1. MgThBr6 [P-31m]: rVV10 elastic constant C33 61.48 GPa, elastic constant C44 1.19 GPa, highest zone-centre vibration of the computed cell 285.9 cm⁻¹, Poisson's ratio (Hill average) 0.333
2. CaHgO2 [R-3m]: r²SCAN elastic constant C33 263.6 GPa, elastic constant C44 2.10 GPa, Poisson's ratio (Hill average) 0.402
3. Mg2NiAl3 [P63/mmc]: PBEsol elastic constant C33 181.5 GPa, elastic constant C44 49.00 GPa, Poisson's ratio (Hill average) 0.257, longitudinal speed of sound in a polycrystal 6.894 km/s, transverse speed of sound in a polycrystal 3.945 km/s, elastic Debye temperature 516.4 K
4. SrPt2Cd3 [P6/mmm]: r²SCAN elastic constant C33 178.7 GPa, elastic constant C44 38.88 GPa, Poisson's ratio (Hill average) 0.330, longitudinal speed of sound in a polycrystal 3.540 km/s, transverse speed of sound in a polycrystal 1.783 km/s, elastic Debye temperature 212.3 K
5. YAu5 [P6/mmm]: PBEsol elastic constant C33 221.2 GPa, elastic constant C44 21.65 GPa, Drude plasma energy (mean over directions) 5.256 eV, Drude plasma energy (in the basal plane) 4.041 eV, Drude plasma energy (along c) 7.085 eV, resistivity times mean free path, ρλ (mean over directions) 14.95 10⁻¹⁶ Ω m²
6. Sc2AuCuGe2 [P3m1]: PBEsol elastic constant C33 172.7 GPa, elastic constant C44 71.11 GPa, Drude plasma energy (mean over directions) 1.613 eV, Drude plasma energy (in the basal plane) 1.830 eV, resistivity times mean free path, ρλ (mean over directions) 74.88 10⁻¹⁶ Ω m², resistivity times mean free path, ρλ (in the basal plane) 61.76 10⁻¹⁶ Ω m²
7. CaLa2AlO [P4/mmm]: PBEsol elastic constant C33 102.0 GPa, elastic constant C44 45.79 GPa, Drude plasma energy (mean over directions) 3.085 eV, Drude plasma energy (in the basal plane) 3.288 eV, Drude plasma energy (along c) 2.630 eV, resistivity times mean free path, ρλ (mean over directions) 22.91 10⁻¹⁶ Ω m²
8. Hf3Se2 [I4/mmm]: HSE06+D3(BJ) elastic constant C33 104.6 GPa, elastic constant C44 70.15 GPa, Poisson's ratio (Hill average) 0.200
9. LaAgBi2 [P4/nmm]: PBEsol elastic constant C33 70.70 GPa, elastic constant C44 34.30 GPa, Poisson's ratio (Hill average) 0.303, longitudinal speed of sound in a polycrystal 3.166 km/s, transverse speed of sound in a polycrystal 1.684 km/s, elastic Debye temperature 186.3 K
10. Sr2CdSe2F2 [P-4m2]: LDA elastic constant C33 81.65 GPa, elastic constant C44 34.17 GPa, Poisson's ratio (Hill average) 0.292, longitudinal speed of sound in a polycrystal 4.326 km/s, transverse speed of sound in a polycrystal 2.345 km/s, elastic Debye temperature 282.4 K
11. Pb3GeSn2 [P3m1]: PBEsol elastic constant C33 60.83 GPa, elastic constant C44 12.87 GPa, Poisson's ratio (Hill average) 0.325, longitudinal speed of sound in a polycrystal 2.777 km/s, transverse speed of sound in a polycrystal 1.415 km/s, elastic Debye temperature 143.0 K
12. CaZnGe [P4/nmm]: PBEsol elastic constant C33 98.73 GPa, elastic constant C44 37.93 GPa, resistivity times mean free path, ρλ (mean over directions) 37.61 10⁻¹⁶ Ω m², resistivity times mean free path, ρλ (in the basal plane) 29.75 10⁻¹⁶ Ω m², Poisson's ratio (Hill average) 0.229, longitudinal speed of sound in a polycrystal 4.748 km/s
13. AlAsO4 [I-4]: PBEsol elastic constant C33 46.13 GPa, elastic constant C44 16.04 GPa, Poisson's ratio (Hill average) 0.179, longitudinal speed of sound in a polycrystal 4.034 km/s, transverse speed of sound in a polycrystal 2.522 km/s, elastic Debye temperature 324.7 K
14. NaCd2GaSe4 [I-42m]: PBEsol elastic constant C33 41.80 GPa, elastic constant C44 18.89 GPa, highest zone-centre vibration of the computed cell 245.3 cm⁻¹, Poisson's ratio (Hill average) 0.367, longitudinal speed of sound in a polycrystal 3.485 km/s, transverse speed of sound in a polycrystal 1.596 km/s
15. SrSnC [P4/nmm]: PBEsol elastic constant C33 133.5 GPa, elastic constant C44 35.80 GPa, Drude plasma energy (mean over directions) 2.580 eV, Drude plasma energy (in the basal plane) 2.705 eV, Drude plasma energy (along c) 2.311 eV, resistivity times mean free path, ρλ (mean over directions) 30.61 10⁻¹⁶ Ω m²
16. SrFe2P2 [I4/mmm]: PBEsol elastic constant C33 90.10 GPa, elastic constant C44 62.50 GPa, highest zone-centre vibration of the computed cell 433.4 cm⁻¹, Poisson's ratio (Hill average) 0.229, longitudinal speed of sound in a polycrystal 5.782 km/s, transverse speed of sound in a polycrystal 3.429 km/s